| Crystal | System | Method | Remark | Result |
|---|---|---|---|---|
| amorphous ternary oxide containing gallium and zinc in a mole ratio of 1 to 5 | O atom (neighbours Zn at 1.97 Å (which has 4 O), Zn at 1.97 Å (5 O), Zn at 1.98 Å (4 O), Zn at 2.05 Å (5 O); 2.53 Å from the defect) at interstitial H (charge -1; as H on metal; nearest metals Zn at 1.6 Å, Zn at 1.7 Å, Zn at 2.7 Å, Zn at 2.9 Å and Zn at 3.0 Å) | HSE06 on r2SCAN geometries | such values missed their lab check; a learned potential made the glass; usually not the lowest form at this charge; includes a lasting rearrangement of the glass | quadrupole coupling C_Q of ¹⁷O 3.06 MHz; field-gradient asymmetry η 0.54 |
| amorphous In-Ga-Zn oxide (In:Ga:Zn = 1:4:1) | O atom (bonded to 3 Ga; 3.79 Å from the defect) at interstitial H (charge +1; as a hydroxyl; nearest metals Ga at 2.4 Å, Ga at 2.4 Å, Ga at 2.7 Å, In at 3.1 Å and Ga at 3.1 Å) | LAK on r2SCAN geometries | such values missed their lab check; a learned potential made the glass | quadrupole coupling C_Q of ¹⁷O 3.45 MHz |
| amorphous ternary oxide containing gallium and zinc in a mole ratio of 1 to 2 | O atom (neighbours Ga at 1.84 Å (which has 4 O), Zn at 1.91 Å (3 O), Zn at 1.92 Å (4 O); 3.41 Å from the defect) at an O vacancy (charge +2; the missing O was bonded to 1 Ga and 3 Zn; nearest metals Zn at 2.3 Å, Zn at 2.8 Å, Zn at 3.3 Å, Zn at 3.3 Å and Zn at 3.6 Å) | LAK on r2SCAN geometries | such values missed their lab check; a learned potential made the glass; includes a lasting rearrangement of the glass | quadrupole coupling C_Q of ¹⁷O 4.85 MHz; field-gradient asymmetry η 0.27 |
| amorphous ternary oxide containing indium and gallium in a mole ratio of 1 to 5 | O atom (bonded to 1 In and 2 Ga; 3.32 Å from the defect) at interstitial H (charge +1; as a hydroxyl; nearest metals Ga at 2.5 Å, Ga at 2.6 Å, In at 2.7 Å, Ga at 3.2 Å and Ga at 3.4 Å) | LAK on r2SCAN geometries | such values missed their lab check; a learned potential made the glass; includes a lasting rearrangement of the glass | quadrupole coupling C_Q of ¹⁷O 4.36 MHz |